## Ta2Li8O5F4 (space group P2/m, no. 10)
hybrid DFT (HSE06) results
calculated Eg^dir: 2.92 eV

## CaBa2I3Cl3 (space group P31m, no. 157)
hybrid DFT (HSE06) results
calculated Eg^dir: 4.82 eV